Computed values

Task: estimate the PBEsol ΔSCF on r²SCAN+rVV10 geometries result for a C atom (in C3H9Si; bonded to 3 H and Si; one of 3 alike) of reacted SiMe3Cl (split into C3H9FSi (with F from the slab, with no bond to the surface) and Cl (on Ga)) on GaN(10-10), with one F on each top Ga and one H on each top N (coverage 1.01 per nm²) (remark: not checked against measurements; other products may be lower).
Answer: C 1s XPS chemical shift vs. C bonded to 3 H and one Si in gas-phase TMCS -0.30 eV

Task: estimate the r²SCAN result for a Ga atom (bonded to 4 O; 3.02 Å from the defect) at an O vacancy (charge 0; the missing O was bonded to 1 In and 2 Ga; nearest metals In at 1.8 Å, Ga at 1.8 Å, Ga at 3.0 Å, Ga at 3.1 Å and Ga at 3.5 Å) in a-InGaO (In:Ga = 1:5) (remark: such values missed their lab check; a learned potential made the glass).
Answer: C_Q(⁷¹Ga) 25.1 MHz and asymmetry parameter η of the electric field gradient tensor 0.40

Task: estimate the RPBE ΔSCF on r²SCAN+rVV10 geometries result for a surface O atom (bonded to 2 W, and to Mo of the adsorbate; 0.4 Å above the adsorbate-free surface's top heavy atom) beside reacted MoF6 (split into F5Mo (on O and W) and F (on W)) on W(110), with half a layer of O in threefold hollows (2×1) (coverage 0.88 per nm²) (remark: its lab check passed, but had no case like this; other products may be lower).
Answer: EB(O 1s) (EF = 0, calibrated to one experimental line) 530.98 eV

Task: estimate the r²SCAN with a full core hole result for a random O atom in amorphous mixed oxide of indium, gallium and zinc in the atomic proportions 2:3:1 (without defects) (remark: such values missed their lab check; a learned potential made the glass).
Answer: center of gravity of the O K-edge absorption from 528 to 548 eV (mean of the 4 sites coordinated to 1 In, 2 Ga and 1 Zn, with 1 eV broadening, energy scale calibrated to the measured ZnO peak) 538.49 eV and center of gravity of the O K-edge absorption from 528 to 548 eV (mean of the 3 sites coordinated to 1 In, 1 Ga and 1 Zn, with 1 eV broadening, energy scale calibrated to the measured ZnO peak) 538.43 eV

Task: estimate the r²SCAN+rVV10 result for the reaction F(g) → F(surface) on Si(111) slab with F surface coverage of 3.9 atoms per square nanometre, built from the bare (2×2) surface with adatoms and rest atoms (1.53 nm^2 surface supercell) (remark: this method missed its lab check on metals).
Answer: mean energy change of the reaction on going from zero to this coverage -5.71 eV

Q: What does BEEF-vdW on rev-vdW-DF2 geometries give for an ordered monolayer of the sulfonic acid C6H6O3S (R-SO3H → RSO3* + H*, R = phenyl, H* on a surface anion) on bare rutile TiO2(110) (3.49 molecules per nm², 2 per cell) (remark: this kind of calculation missed its lab check; sensitive to the slab's thickness; such changes were mostly too negative)?
A: The vacuum level shift ΔE_vac on coating, excluding band bending is -1.21 eV.

Task: estimate the r²SCAN+rVV10//rev-vdW-DF2 result for the step in which adsorbed MoF6 and adsorbed SiI3 react to give adsorbed MoF5 and adsorbed SiFI3 on Si-terminated Mo5Si3(110) (remark: the same calculation in rev-vdW-DF2 missed its lab check; the path may rise further; a much lower path may exist; only an estimate, as no saddle converged; further bonds break past the saddle).
Answer: activation energy relative to the separately adsorbed reactants 1.54 eV

Task: estimate the RPBE on r²SCAN geometries result for Pt diffusion via vacancies in niobium boride NbB2 in P6/mmm, No. 191 (substituting for Nb, as a complex with a vacant Nb site) (remark: not checked against measurements; activation energies built on it missed their lab check).
Answer: barrier to migration parallel to the (001) plane 4.86 eV, upper limit on the migration energy for diffusion in all three dimensions 7.39 eV and highest saddle-point energy for solute jumps, relative to the most stable solute–vacancy pair 0.51 eV

Task: estimate the HSE06 on r²SCAN geometries result for a Zn atom (bonded to 3 O and 1 H; to 3 O without the defect; 1.64 Å from the defect) at interstitial H (charge -1; as H on metal; nearest metals Zn at 1.6 Å, Zn at 1.6 Å, Ga at 2.7 Å, Ga at 3.0 Å and Ga at 3.4 Å) in a-GaZnO (Ga:Zn = 1:1) (remark: such values missed their lab check; a learned potential made the glass; usually not the lowest form at this charge; includes a lasting rearrangement of the glass).
Answer: nuclear quadrupole coupling constant C_Q of ⁶⁷Zn -24.5 MHz

Q: What does HSE06 ΔSCF give for a Si atom (bonded to 3 N at 1.77 to 1.86 Å; 0.0 Å from the defect's centre; 5.2 Å into the amorphous Si3N4 from the interface at the N face (000-1) of Al0.25Ga0.75N) at a Si dangling bond (backed by three N) (charge -1; 5.2 Å into the amorphous Si3N4 from the interface at the N face (000-1) of Al0.25Ga0.75N) in a stack of Al0.25Ga0.75N capped with Si3N4 on its polar surfaces (remark: atoms' shifts narrowly missed their lab check; one small model of the interface; the frozen core made Si's shifts 12% too large in test molecules)?
A: The defect-induced shift in the Si 2p binding energy of the same atom is -1.85 eV.

Task: estimate the r²SCAN with a full core hole result for an O atom (of a hydroxyl; neighbours Ga at 1.99 Å (which has 5 O), In at 2.25 Å (6 O), In at 2.28 Å (6 O); H at 1.008 Å; 1.01 Å from the defect) at interstitial H (charge +1; as a hydroxyl; nearest metals In at 2.6 Å, In at 2.6 Å, Ga at 2.6 Å, Ga at 2.7 Å and In at 3.0 Å) in amorphous mixed oxide of indium, gallium and zinc in the atomic proportions 3:2:1 (1 eV broadening, energies calibrated against the measured ZnO peak) (remark: such values missed their lab check; a learned potential made the glass).
Answer: leading-edge position of the O K-edge XAS at σ_abs = 0.25 Mb 533.21 eV, O K-edge XAS intensity-weighted average energy (IWAE, 528–548 eV) 539.60 eV, O K-edge NEXAFS peak position (1st of 2) 535.2 eV and O K-edge XAS peak position (peak 2 of 2) 540.5 eV

Task: estimate the RPBE//rev-vdW-DF2 result for the reaction Ir(MeCp)(cod)* → Ir(cyclo[C(CH2)CHCHCHCH])(cod)* + H* on Ir(111) precovered with 5.6 CO per nm² (1.61 nm² cell, cod: 1,5-cyclooctadiene).
Answer: ΔEa,app (covered − clean), with gas-phase reference states 0.87 eV

Task: estimate the harmonic transition-state theory on RPBE//rev-vdW-DF2 result for the reaction Ru(CO)5* + O* → Ru(CO)4* + CO2* on Ru(0001) precovered with 5.0 O per nm² (cell cross-section 1.59 nm^2) (remark: a ligand is bound by another atom than usual; an adsorbed state may be short-lived; the barrier may be far too high, as the path may not begin at the reactant's lowest pose; may be too fast, as any rise to the separated fragments isn't counted).
Answer: log10 k_fwd (s⁻¹ per site, unit coverages) at 200 °C -7.1, log10 k_fwd (s⁻¹ per site, unit coverages) at 300 °C -3.4 and log10 k_fwd (s⁻¹ per site, unit coverages) at 400 °C -0.9

Task: estimate the r²SCAN on HSE06 geometries result for an Y–N defect pair (YAl–NO) in corundum (Al2O3) (charge 0, spin 1/2, about C1 symmetry, nucleus: O with 4 Al at 1.86 to 1.97 Å, 2.62 Å from the atom with the most spin).
Answer: ¹⁷O nuclear quadrupole coupling e²Qq/h 2.21 MHz and Voronoi spin population of the atom 0.037 electrons

Task: estimate the r²SCAN-D4//ωB97X-D3(BJ) result for the gas-phase ScBr3···SiCl4 adduct formed prior to ligand exchange to ScBr2Cl and SiBrCl3 (in the singlet electronic state) (remark: not checked against measurements).
Answer: enthalpy at 298 K with respect to the infinitely separated reactants -50.6 kJ/mol

Task: estimate the r²SCAN+rVV10 with HSE06 band edges result for a Sb dopant on a S site (SbS) in ordered GeSe0.25S0.75 in P-1, No. 2 (ordered compound, not a random alloy, Wyckoff site 2i, 3 × Ge at d_avg = 2.44 Å) (remark: such peaks were too low in GaN; this method missed its lab check on levels).
Answer: peak photon energy emitted if electron capture by the 0 charge state is radiative 1.13 eV

Q: What does r²SCAN give for a Ga atom (bonded to 5 O; 2.99 Å from the defect) at an O vacancy with one H 2.9 Å away (charge -1; as H on metal; the missing O was bonded to 3 Ga; the metals nearest to the vacant site are Ga at 1.3 Å, Ga at 1.6 Å, Ga at 2.6 Å, Ga at 3.5 Å and Ga at 3.5 Å) in a-Ga2O3 (remark: not checked against measurements; a learned potential made the glass; metals trap two of the electrons; without the cell's charged background, about 0.2 eV higher per unit of positive charge; with the core hole its sign may differ)?
A: The initial-state Ga 1s binding energy relative to the average for gallium in the defect-free film is 0.65 eV and the initial-state Ga 1s core-level shift (CLS) from the same atom's binding energy in the pristine structure is 0.46 eV.

Q: What does rev-vdW-DF2 give for the band of the Mo-O stretch of O bonded to Cu and Mo (one mode per cell) at the reacting site after the step MoO2Cl2 → MoO2Cl* + Cl* on clean Cu(110) (supercell cross-section 1.1 nm²) (remark: such values missed their lab check in r2SCAN+rVV10; the product may have lower forms)?
A: The harmonic frequency ω is 841 cm-1.

Task: estimate the HSE06 result for an added F atom (bonded to 1 Ge at 1.73 Å; 2.5 Å into the amorphous GeO2 from the interface) at a Ge dangling bond (backed by two O and one Ge) with added F (charge 0; 1.7 Å into the amorphous GeO2 from the interface) in a stack of structural model 2 of GeO2 on (001)-oriented Ge (remark: one small model of the interface).
Answer: ground-state intrinsic atomic orbital charge q_IAO of F -0.51 e

Q: What does r²SCAN give for (Sr, Nb) co-doped monoclinic HfO2 (P21/c) with 3.12% Sr and 6.25% Nb on the cation sites (zero stress, one Hf29Nb2SrO64 special quasirandom structure (SQS)) (remark: not checked against measurements)?
A: The tr(ε∞)/3 is 4.64.

Q: What does r²SCAN give for Co migration by the vacancy mechanism in RhSi in Pnma (on Si's site, paired with a vacancy of Si, axes b < a < c) (remark: this method missed its lab check)?
A: The Q at fixed vacancy concentration is 0.45 eV.

Q: What does r²SCAN give for B on Si's site near the interface of SiO2 on Si(001) (model 2) (0.6 Å into the a-SiO2 from interface 1) (remark: one site in one model; shallow levels aren't counted)?
A: The preferred charge state for a Fermi level at the Si valence-band edge is 1 e and the most stable charge state for a Fermi level at the Si conduction-band edge is -1 e.

Q: What does RPBE give for TiAl intermetallic in P4/mmm, No. 123 (L1₀, uniaxial tension along [101], other stresses relaxed) (remark: not checked against measurements)?
A: The engineering strain at the peak of the tensile stress–strain curve is 13.6 %.

Task: estimate the r²SCAN + transition-state theory result for interstitial H in amorphous In-Sn oxide (In:Sn = 9:1) (153-atom sample no. 1) (remark: a learned potential made the glass; not checked against measurements).
Answer: proton-to-deuteron diffusion coefficient ratio at 100 °C 1.6, proton-to-deuteron diffusion coefficient ratio at 200 °C 1.5, proton-to-deuteron diffusion coefficient ratio at 300 °C 1.4 and proton-to-deuteron diffusion coefficient ratio at 400 °C 1.4